Calculated properties

- Cl1 Cs1 I2 Sn1 (space group Pmmm), uniaxial strain ε = -0.5% along [010]: PBE+D3(BJ) hole effective mass mh* harmonically averaged over directions 0.348 m₀, elastic strain energy 0.183 meV atom⁻¹, uniaxial normal stress (compression negative) -0.288 GPa
- Ga5 In1 P6 (space group P3m1), keeping the Ga₅InAs₆ lattice: r²SCAN hole effective mass mh* harmonically averaged over directions 0.218 m₀